Ce2Cu3N6O6Sr10 in Immm, no. 71 by r²SCAN → density ρ 5.43 g cm⁻³, E_compound − E_competing phases 49 meV/atom, E_coh per atom 4.90 eV/atom, DOS(EF) 0.22 per eV per atom